Simulation summary

heavily doped Ge (Fd-3m) with Zn substituting for 0.781% of the host atoms (3.4×10²⁰ cm⁻³), periodic array of neutral dopants, at the undoped r2SCAN lattice, no spin-orbit coupling, conduction band edge taken at L
functional: TASK on r2SCAN geometries
remark: the same calculation in HSE06 missed its lab check; the band edge that is followed isn't the host's outermost in this method
theoretical change in the band gap (undoped host with as many holes in jellium): 0.008 eV